| Crystal | Symmetry | System | Theory | Remark | Change in the work function from the clean surface's [eV] |
|---|---|---|---|---|---|
| Cu | Fm-3m | solute Mn on the (111) surface, unreconstructed, with the A step (close-packed, with a square microfacet), on the vicinal (557) surface with terraces 12.4 Å wide, one Mn per 7.6 Å of step, with Mn in place of a top-layer Cu atom in the terrace's middle | DFT (PBEsol) | converged only to about 0.04 eV | 0.03 |